DFT results

1. Au4Ag4GaSn (C2): DFT-PBEsol average volume per atom 17.3 A^3/atom
2. AlWNb6 (Pm-3), neutral Al_W, supercell of 32 atoms: DFT-PBEsol density of states within about 0.4 eV of the Fermi energy 0.907 states/eV per atom